Formula	Space group	System	Functional	Remark	Mean radial shift ⟨Δr⟩ of the defect's first neighbours (negative if inward) [Å]	Greatest distance moved by any host atom [Å]
TiSiC2	P3m1	neutral Si antisite on the Ti site (Si_Ti) (site 2 of 2), 32-atom cell	r2SCAN	-	-0.113	0.146
Zn6S5Se	P3m1	neutral S vacancy (V_S) (site 3 of 5), 36-atom cell	PBEsol	-	-0.320	0.692
BAl3P2As2	P3m1	neutral Al-on-As antisite (next to 1 Al and 3 B), 32-atom cell	r2SCAN	-	0.073	0.077
MnCr2O4	I41md	neutral Mn antisite on the Cr site (Mn_Cr), 28-atom cell	PBEsol	-	0.032	0.166
ZrTaSe2Te2	P2/m	neutral Zr-on-Se antisite, 24-atom cell	PBEsol	-	-0.053	0.221
ordered NbS1.5Te0.5	Pmn21	neutral Nb vacancy (V_Nb) (5-fold site), 24-atom cell	PBE+D3(BJ)	-	-0.102	1.393
BeTiCTe	R3m	neutral Te vacancy (V_Te), 28-atom cell	PBEsol	-	0.127	0.359
InAl2P3	P3m1	neutral P vacancy (V_P) (next to 1 Al and 3 In), under -2.4% of biaxial strain in the (0001) plane ({111} on the underlying cubic axes), 24-atom cell	PBEsol	-	-0.201	0.374
wurtzite AlAs	P63mc	neutral As vacancy, 36-atom cell	PBEsol	-	-0.282	0.451
fluorite-type Al2Cu	Fm-3m	neutral Cu vacancy (V_Cu), 48-atom cell	r2SCAN	-	-0.029	0.030
ordered Si0.875Ge0.125	Cm	neutral Si vacancy (V_Si) (site 7 of 7), 32-atom cell	r2SCAN	doubtful: the cell, or its vacuum, may be too small for this result	0.196	0.842
ordered NiGe0.25Si0.75	Pm	neutral Si antisite on the Ge site (Si_Ge), 32-atom cell	PBE	-	-0.045	0.064
YScAl4N6	Cm	neutral Al vacancy (V_Al) (site 2 of 2), 36-atom cell	PBEsol	-	0.270	0.325
ordered W0.25Mo0.75N	P-3m1	neutral W vacancy (V_W), 32-atom cell	PBE	-	0.002	0.107
ordered InAl0.5Ga0.5O3	Cm	neutral Ga antisite on the In site (Ga_In) (site 1 of 2), 30-atom cell	PBEsol	-	-0.124	0.166
GeBiSbTe4	R3m	neutral Te antisite on the Bi site (Te_Bi), 28-atom cell	rev-vdW-DF2	-	0.003	0.151
BaPbS2O8	Pmc21	neutral O vacancy (V_O) (site 6 of 6), 24-atom cell	PBE	-	-0.186	0.314
ordered In0.75Al0.25P0.75As0.25	Pm	neutral In vacancy (V_In) (site 1 of 3), 32-atom cell	PBE	-	-0.167	0.288
FeCo2Pt	Pmmm	neutral Co-on-Pt antisite, 32-atom cell	PBEsol	-	-0.053	0.062
chalcopyrite CuAlSe2	-	neutral Al vacancy (V_Al), 32-atom cell	PBEsol	-	-0.146	0.180
ordered Ta0.5Nb0.5C	P-6m2	neutral Nb vacancy (V_Nb), 32-atom cell	PBE	-	0.078	0.171
ordered Ga0.75Al0.25P0.75As0.25	P3m1	neutral Al antisite on the P site (Al_P) (next to 1 Al and 3 Ga), 32-atom cell	r2SCAN	-	0.117	0.174
Ge3SiO8	P2	neutral Ge vacancy (site 2 of 3), 24-atom cell	PBEsol	-	0.066	0.178
Si3CGe2	P3m1	neutral Si antisite on the C site (Si_C), 24-atom cell	PBEsol	-	0.350	0.350